Simulation summary

PET-OMat-S (machine-learned potential) predicts that ordered In0.125Ga0.875Se (P-42m) (remark: doubtful: the cell and its end members may not have kept one structure) has an alloy formation enthalpy from the I4/mcm parent compounds InSe and GaSe of 21.09 meV/atom.